First-principles data

HSE06 predicts that Gd at the Si position (GdSi) in 4H-SiC (P6_3mc) (at the 2a Wyckoff position with 4 C nearest neighbours, average distance 1.88 Å) (remark: not checked against measurements) has a spectral width of the emission at T = 300 K (e⁻ capture, initial q = 0) of 0.49 eV.